Computed values

Q: What does Boltzmann equation in r²SCAN+U give for Tl2V3O7 (P31c) (temperature: 300) (remark: without scattering by spins)?
A: The average lattice thermal conductivity at 300 K from the Boltzmann transport equation with r2SCAN+U is 0.65 W/(m K), the κ_lat along the lowest-conductivity axis (T = 300 K, BTE, r²SCAN+U) is 0.35 W/(m K) and the r2SCAN+U Boltzmann-transport phonon thermal conductivity anisotropy factor (highest/lowest direction) at T = 300 K is 3.57.

Q: What does Boltzmann equation in r²SCAN+U give for Fe2GaLiO8Rh2 (P43212) (temperature: 300, grain: 50) (remark: without scattering by spins)?
A: The average lattice thermal conductivity at 300 K from the Boltzmann transport equation with r2SCAN+U is 20.24 W/(m K), the κ_lat along the lowest-conductivity axis (T = 300 K, BTE, r²SCAN+U) is 20.10 W/(m K), the r2SCAN+U Boltzmann-transport phonon thermal conductivity anisotropy factor (highest/lowest direction) at T = 300 K is 1.02 and the orientationally averaged lattice contribution to the thermal conductivity for a crystallite size of 50 nm at 300 K (DFT+U, r2SCAN functional) is 4.5 W/(m K).

Task: estimate the Boltzmann equation in r²SCAN+U result for Al2O6W (P42/mnm) (temperature: 300, grain: 20).
Answer: average lattice thermal conductivity at 300 K from the Boltzmann transport equation with r2SCAN+U 15.30 W/(m K), κ_lat along the lowest-conductivity axis (T = 300 K, BTE, r²SCAN+U) 14.37 W/(m K), r2SCAN+U Boltzmann-transport phonon thermal conductivity anisotropy factor (highest/lowest direction) at T = 300 K 1.10, mean relative phonon linewidth at 300 K (BTE, r2SCAN+U) 1.30 %, wave-like tunneling fraction of the lattice thermal conductivity at 300 K from the Boltzmann transport equation with r2SCAN+U 3.72 % and orientationally averaged lattice contribution to the thermal conductivity for a crystallite size of 20 nm at 300 K (DFT+U, r2SCAN functional) 5.4 W/(m K)

Task: estimate the Boltzmann equation in r²SCAN+U result for AlCr4LiO8 (F-43m) (temperature: 300) (remark: without scattering by spins).
Answer: average lattice thermal conductivity at 300 K from the Boltzmann transport equation with r2SCAN+U 54.42 W/(m K), r2SCAN+U phonon thermal conductivity at 300 K in the direction of poorest heat conduction 54.4 W/(m K) and r2SCAN+U Boltzmann-transport phonon thermal conductivity anisotropy factor (highest/lowest direction) at T = 300 K 1.00

Q: What does Boltzmann equation in r²SCAN+U give for CdO9V4 (P4/n) (temperature: 300) (remark: without scattering by spins)?
A: The average lattice thermal conductivity at 300 K from the Boltzmann transport equation with r2SCAN+U is 4.69 W/(m K), the r2SCAN+U phonon thermal conductivity at 300 K in the direction of poorest heat conduction is 3.10 W/(m K) and the maximum-to-minimum directional phonon thermal conductivity ratio at 300 K from r²SCAN+U is 1.8.

Task: estimate the Boltzmann equation in r²SCAN+U result for CuO (P4/mbm) (temperature: 300) (remark: without scattering by spins).
Answer: average lattice thermal conductivity at 300 K from the Boltzmann transport equation with r2SCAN+U 37.57 W/(m K), r2SCAN+U phonon thermal conductivity at 300 K in the direction of poorest heat conduction 25.87 W/(m K) and maximum-to-minimum directional phonon thermal conductivity ratio at 300 K from r²SCAN+U 2.4
As measured, CuO (C2/c) has a thermal conductivity of 17.7 W/(m K) (ceramic, 310.9 K).

Task: estimate the Boltzmann equation in r²SCAN+U result for Ni6SiO8 (Fm-3m) (temperature: 300) (remark: without scattering by spins).
Answer: average lattice thermal conductivity at 300 K from the Boltzmann transport equation with r2SCAN+U 16.29 W/(m K), r2SCAN+U phonon thermal conductivity at 300 K in the direction of poorest heat conduction 16.3 W/(m K) and r2SCAN+U Boltzmann-transport phonon thermal conductivity anisotropy factor (highest/lowest direction) at T = 300 K 1.00

Q: What does Boltzmann equation in r²SCAN+U give for Mg15Ni14O32 (R32) (temperature: 300) (remark: without scattering by spins)?
A: The average lattice thermal conductivity at 300 K from the Boltzmann transport equation with r2SCAN+U is 9.51 W/(m K), the κ_lat along the lowest-conductivity axis (T = 300 K, BTE, r²SCAN+U) is 9.25 W/(m K) and the r2SCAN+U Boltzmann-transport phonon thermal conductivity anisotropy factor (highest/lowest direction) at T = 300 K is 1.08.

Task: estimate the Boltzmann equation in r²SCAN+U result for MgNiO2 (P4/mmm) (temperature: 300, grain: 20) (remark: without scattering by spins).
Answer: average lattice thermal conductivity at 300 K from the Boltzmann transport equation with r2SCAN+U 45.50 W/(m K), κ_lat along the lowest-conductivity axis (T = 300 K, BTE, r²SCAN+U) 42.72 W/(m K), r2SCAN+U Boltzmann-transport phonon thermal conductivity anisotropy factor (highest/lowest direction) at T = 300 K 1.10 and orientationally averaged lattice contribution to the thermal conductivity for a crystallite size of 20 nm at 300 K (DFT+U, r2SCAN functional) 11.4 W/(m K)

Q: What does Boltzmann equation in r²SCAN+U give for Al3FeMg2O8 (Imm2) (temperature: 300) (remark: without scattering by spins)?
A: The average lattice thermal conductivity at 300 K from the Boltzmann transport equation with r2SCAN+U is 28.30 W/(m K), the r2SCAN+U phonon thermal conductivity at 300 K in the direction of poorest heat conduction is 27.2 W/(m K) and the r2SCAN+U Boltzmann-transport phonon thermal conductivity anisotropy factor (highest/lowest direction) at T = 300 K is 1.09.

Task: estimate the Boltzmann equation in r²SCAN+U result for O7W4 (Fd-3m) (temperature: 300) (remark: without scattering by spins).
Answer: average lattice thermal conductivity at 300 K from the Boltzmann transport equation with r2SCAN+U 20.19 W/(m K), κ_lat along the lowest-conductivity axis (T = 300 K, BTE, r²SCAN+U) 20.19 W/(m K) and r2SCAN+U Boltzmann-transport phonon thermal conductivity anisotropy factor (highest/lowest direction) at T = 300 K 1.00

Task: estimate the Boltzmann equation in r²SCAN+U result for O38TiW18 (P3) (temperature: 300, grain: 50).
Answer: average lattice thermal conductivity at 300 K from the Boltzmann transport equation with r2SCAN+U 16.58 W/(m K), κ_lat along the lowest-conductivity axis (T = 300 K, BTE, r²SCAN+U) 16.24 W/(m K), r2SCAN+U Boltzmann-transport phonon thermal conductivity anisotropy factor (highest/lowest direction) at T = 300 K 1.03, mean relative phonon linewidth at 300 K (BTE, r2SCAN+U) 0.66 %, wave-like tunneling fraction of the lattice thermal conductivity at 300 K from the Boltzmann transport equation with r2SCAN+U 4.59 % and orientationally averaged lattice contribution to the thermal conductivity for a crystallite size of 50 nm at 300 K (DFT+U, r2SCAN functional) 4.1 W/(m K)

Q: What does Boltzmann equation in r²SCAN+U give for Rb2NpO4 (I4/mmm) (temperature: 300) (remark: without scattering by spins)?
A: The average lattice thermal conductivity at 300 K from the Boltzmann transport equation with r2SCAN+U is 4.20 W/(m K), the r2SCAN+U phonon thermal conductivity at 300 K in the direction of poorest heat conduction is 1.85 W/(m K) and the maximum-to-minimum directional phonon thermal conductivity ratio at 300 K from r²SCAN+U is 2.9.

Task: estimate the Boltzmann equation in r²SCAN+U result for GeMg2O12Pb3V2 (I41/acd) (temperature: 300).
Answer: average lattice thermal conductivity at 300 K from the Boltzmann transport equation with r2SCAN+U 1.04 W/(m K), κ_lat along the lowest-conductivity axis (T = 300 K, BTE, r²SCAN+U) 1.02 W/(m K), r2SCAN+U Boltzmann-transport phonon thermal conductivity anisotropy factor (highest/lowest direction) at T = 300 K 1.02, mean fractional phonon linewidth ⟨Γ/ω⟩ at T = 300 K from r²SCAN+U 5.3 % and r2SCAN+U coherence fraction κC/(κP + κC) at 300 K 61 %

Q: What does Boltzmann equation in r²SCAN+U give for Cr3CsNi2O12Tl (P213) (temperature: 300) (remark: without scattering by spins)?
A: The average lattice thermal conductivity at 300 K from the Boltzmann transport equation with r2SCAN+U is 0.65 W/(m K), the κ_lat along the lowest-conductivity axis (T = 300 K, BTE, r²SCAN+U) is 0.65 W/(m K) and the r2SCAN+U Boltzmann-transport phonon thermal conductivity anisotropy factor (highest/lowest direction) at T = 300 K is 1.00.

Q: What does Boltzmann equation in r²SCAN+U give for PbCu2O2 (C2/c) (temperature: 300)?
A: The average lattice thermal conductivity at 300 K from the Boltzmann transport equation with r2SCAN+U is 2.85 W/(m K), the κ_lat along the lowest-conductivity axis (T = 300 K, BTE, r²SCAN+U) is 2.54 W/(m K), the r2SCAN+U Boltzmann-transport phonon thermal conductivity anisotropy factor (highest/lowest direction) at T = 300 K is 1.33, the mean fractional phonon linewidth ⟨Γ/ω⟩ at T = 300 K from r²SCAN+U is 2.2 % and the r2SCAN+U coherence fraction κC/(κP + κC) at 300 K is 6 %.

Q: What does Boltzmann equation in r²SCAN+U give for calcium metavanadate (CaV2O6) (C2/m) (temperature: 300)?
A: The average lattice thermal conductivity at 300 K from the Boltzmann transport equation with r2SCAN+U is 4.19 W/(m K), the r2SCAN+U phonon thermal conductivity at 300 K in the direction of poorest heat conduction is 2.48 W/(m K), the maximum-to-minimum directional phonon thermal conductivity ratio at 300 K from r²SCAN+U is 2.8, the mean fractional phonon linewidth ⟨Γ/ω⟩ at T = 300 K from r²SCAN+U is 3.6 % and the wave-like tunneling fraction of the lattice thermal conductivity at 300 K from the Boltzmann transport equation with r2SCAN+U is 13.30 %.

Q: What does Boltzmann equation in r²SCAN+U give for hollandite titanium dioxide (temperature: 300)?
A: The average lattice thermal conductivity at 300 K from the Boltzmann transport equation with r2SCAN+U is 6.05 W/(m K), the r2SCAN+U phonon thermal conductivity at 300 K in the direction of poorest heat conduction is 4.49 W/(m K), the maximum-to-minimum directional phonon thermal conductivity ratio at 300 K from r²SCAN+U is 2, the mean fractional phonon linewidth ⟨Γ/ω⟩ at T = 300 K from r²SCAN+U is 4.5 % and the wave-like tunneling fraction of the lattice thermal conductivity at 300 K from the Boltzmann transport equation with r2SCAN+U is 9.91 %.
In the lab, TiO2 (phase not stated) shows a thermal conductivity of 8.8 W/(m K).

Q: What does Boltzmann equation in r²SCAN+U+rVV10 give for Sr2CoO2I2 (I4/mmm) (temperature: 300) (remark: without scattering by spins)?
A: The average lattice thermal conductivity at 300 K from the Boltzmann transport equation with r2SCAN+U is 2.82 W/(m K), the κ_lat along the lowest-conductivity axis (T = 300 K, BTE, r²SCAN+U) is 0.66 W/(m K) and the κL,max/κL,min (300 K, r2SCAN+U+vdW) is 5.9.

Q: What does Boltzmann equation in r²SCAN+U give for Cu2O4Sr (Fmmm) (temperature: 300)?
A: The average lattice thermal conductivity at 300 K from the Boltzmann transport equation with r2SCAN+U is 13.82 W/(m K), the r2SCAN+U phonon thermal conductivity at 300 K in the direction of poorest heat conduction is 4.83 W/(m K), the maximum-to-minimum directional phonon thermal conductivity ratio at 300 K from r²SCAN+U is 6.4, the mean fractional phonon linewidth ⟨Γ/ω⟩ at T = 300 K from r²SCAN+U is 1.7 % and the wave-like tunneling fraction of the lattice thermal conductivity at 300 K from the Boltzmann transport equation with r2SCAN+U is 2.00 %.

Task: estimate the Boltzmann equation in r²SCAN+U+rVV10 result for β-vanadium pentoxide (temperature: 300).
Answer: average lattice thermal conductivity at 300 K from the Boltzmann transport equation with r2SCAN+U 6.86 W/(m K), lattice thermal conductivity κl along the lowest-conductivity direction at 300 K, calculated using r²SCAN+U with a dispersion correction 2.02 W/(m K), r2SCAN+U Boltzmann-transport phonon thermal conductivity anisotropy factor (highest/lowest direction) at T = 300 K 5.89, mean relative phonon linewidth at 300 K (dispersion-corrected r2SCAN+U) 2.3 % and wave-like tunneling fraction of the lattice thermal conductivity at 300 K from the Boltzmann transport equation with r2SCAN+U 7.34 %
Experiment gives V2O5 (Pmmn) a thermal conductivity of 4.4 W/(m K) (298 K).

Task: estimate the Boltzmann equation in r²SCAN+U result for BaCu2O4 (Fmmm) (temperature: 300).
Answer: average lattice thermal conductivity at 300 K from the Boltzmann transport equation with r2SCAN+U 9.64 W/(m K), r2SCAN+U phonon thermal conductivity at 300 K in the direction of poorest heat conduction 2.78 W/(m K), maximum-to-minimum directional phonon thermal conductivity ratio at 300 K from r²SCAN+U 7.9, mean fractional phonon linewidth ⟨Γ/ω⟩ at T = 300 K from r²SCAN+U 1.8 % and wave-like tunneling fraction of the lattice thermal conductivity at 300 K from the Boltzmann transport equation with r2SCAN+U 5.19 %

Q: What does Boltzmann equation in r²SCAN+U give for BO3W (R-3c) (temperature: 300, grain: 20) (remark: without scattering by spins)?
A: The average lattice thermal conductivity at 300 K from the Boltzmann transport equation with r2SCAN+U is 35.22 W/(m K), the κ_lat along the lowest-conductivity axis (T = 300 K, BTE, r²SCAN+U) is 33.44 W/(m K), the r2SCAN+U Boltzmann-transport phonon thermal conductivity anisotropy factor (highest/lowest direction) at T = 300 K is 1.08 and the orientationally averaged lattice contribution to the thermal conductivity for a crystallite size of 20 nm at 300 K (DFT+U, r2SCAN functional) is 8.0 W/(m K).

Q: What does Boltzmann equation in r²SCAN+U give for O6Pt2Ti (P42/mnm) (temperature: 300)?
A: The average lattice thermal conductivity at 300 K from the Boltzmann transport equation with r2SCAN+U is 29.90 W/(m K), the κ_lat along the lowest-conductivity axis (T = 300 K, BTE, r²SCAN+U) is 26.68 W/(m K), the r2SCAN+U Boltzmann-transport phonon thermal conductivity anisotropy factor (highest/lowest direction) at T = 300 K is 1.36, the mean relative phonon linewidth at 300 K (BTE, r2SCAN+U) is 0.78 % and the wave-like tunneling fraction of the lattice thermal conductivity at 300 K from the Boltzmann transport equation with r2SCAN+U is 1.18 %.

Task: estimate the Boltzmann equation in r²SCAN+U result for Ni2O12S3Tl2 (P213) (temperature: 300) (remark: without scattering by spins).
Answer: average lattice thermal conductivity at 300 K from the Boltzmann transport equation with r2SCAN+U 0.85 W/(m K), κ_lat along the lowest-conductivity axis (T = 300 K, BTE, r²SCAN+U) 0.85 W/(m K) and r2SCAN+U Boltzmann-transport phonon thermal conductivity anisotropy factor (highest/lowest direction) at T = 300 K 1.00

Q: What does Boltzmann equation in r²SCAN+U give for Cu3GeTa3O11 (R-3c) (temperature: 300)?
A: The average lattice thermal conductivity at 300 K from the Boltzmann transport equation with r2SCAN+U is 2.18 W/(m K), the κ_lat along the lowest-conductivity axis (T = 300 K, BTE, r²SCAN+U) is 2.12 W/(m K), the r2SCAN+U Boltzmann-transport phonon thermal conductivity anisotropy factor (highest/lowest direction) at T = 300 K is 1.08, the mean relative phonon linewidth at 300 K (BTE, r2SCAN+U) is 3.20 % and the wave-like tunneling fraction of the lattice thermal conductivity at 300 K from the Boltzmann transport equation with r2SCAN+U is 26.00 %.

Task: estimate the Boltzmann equation in r²SCAN+U result for O7Pt3Zn (P2/m) (temperature: 300).
Answer: average lattice thermal conductivity at 300 K from the Boltzmann transport equation with r2SCAN+U 26.71 W/(m K), mean relative phonon linewidth at 300 K (BTE, r2SCAN+U) 0.50 % and wave-like tunneling fraction of the lattice thermal conductivity at 300 K from the Boltzmann transport equation with r2SCAN+U 1.00 %

Task: estimate the Boltzmann equation in r²SCAN+U result for CaCo2O4 (Pmmn) (temperature: 300).
Answer: average lattice thermal conductivity at 300 K from the Boltzmann transport equation with r2SCAN+U 29.90 W/(m K), r2SCAN+U phonon thermal conductivity at 300 K in the direction of poorest heat conduction 13.47 W/(m K), maximum-to-minimum directional phonon thermal conductivity ratio at 300 K from r²SCAN+U 2.9, mean fractional phonon linewidth ⟨Γ/ω⟩ at T = 300 K from r²SCAN+U 0.5 % and wave-like tunneling fraction of the lattice thermal conductivity at 300 K from the Boltzmann transport equation with r2SCAN+U 1.41 %

Q: What does Boltzmann equation in r²SCAN+U give for AlCr(BO3)2 (R-3) (temperature: 300, grain: 20) (remark: without scattering by spins)?
A: The average lattice thermal conductivity at 300 K from the Boltzmann transport equation with r2SCAN+U is 41.50 W/(m K), the κ_lat along the lowest-conductivity axis (T = 300 K, BTE, r²SCAN+U) is 37.55 W/(m K), the r2SCAN+U Boltzmann-transport phonon thermal conductivity anisotropy factor (highest/lowest direction) at T = 300 K is 1.16 and the orientationally averaged lattice contribution to the thermal conductivity for a crystallite size of 20 nm at 300 K (DFT+U, r2SCAN functional) is 12.6 W/(m K).

Q: What does Boltzmann equation in r²SCAN+U give for vanadium(III) oxyfluoride (VOF) (I4/m) (temperature: 300) (remark: without scattering by spins)?
A: The average lattice thermal conductivity at 300 K from the Boltzmann transport equation with r2SCAN+U is 13.76 W/(m K), the r2SCAN+U phonon thermal conductivity at 300 K in the direction of poorest heat conduction is 7.32 W/(m K) and the maximum-to-minimum directional phonon thermal conductivity ratio at 300 K from r²SCAN+U is 3.6.

Q: What does Boltzmann equation in r²SCAN+U give for KScMo3O8 (P63mc) (temperature: 300)?
A: The average lattice thermal conductivity at 300 K from the Boltzmann transport equation with r2SCAN+U is 3.26 W/(m K), the r2SCAN+U phonon thermal conductivity at 300 K in the direction of poorest heat conduction is 0.63 W/(m K), the maximum-to-minimum directional phonon thermal conductivity ratio at 300 K from r²SCAN+U is 7.3, the mean fractional phonon linewidth ⟨Γ/ω⟩ at T = 300 K from r²SCAN+U is 3.4 % and the wave-like tunneling fraction of the lattice thermal conductivity at 300 K from the Boltzmann transport equation with r2SCAN+U is 9.00 %.

Task: estimate the Boltzmann equation in r²SCAN+U result for KCuO2 (Cmcm) (temperature: 300).
Answer: average lattice thermal conductivity at 300 K from the Boltzmann transport equation with r2SCAN+U 6.23 W/(m K), r2SCAN+U phonon thermal conductivity at 300 K in the direction of poorest heat conduction 2.12 W/(m K), maximum-to-minimum directional phonon thermal conductivity ratio at 300 K from r²SCAN+U 6.3, mean fractional phonon linewidth ⟨Γ/ω⟩ at T = 300 K from r²SCAN+U 2.5 % and wave-like tunneling fraction of the lattice thermal conductivity at 300 K from the Boltzmann transport equation with r2SCAN+U 4.00 %